Simulation summary

We ran DFT (LDA) on Sn on the Ti site in cubic barium titanium oxide (BaTiO₃) [Pm3̄m, #221] (1 in 8) and found that its a is 3.958 Å, its avg. dopant–NN distance (6 neighbors) is 2.041 Å and its relative change in volume per atom is 1.457 %.